Simulation summary

DFT (r2SCAN) run on Heusler NbCo2Al (Fm-3m), (110) surface, 8.3 Å film finished: density of states within about 0.2 eV of the Fermi level = 0.561 states/eV per atom, spin polarisation near the Fermi level = -9.84 %, largest spin moment on one atom = 1.125 μB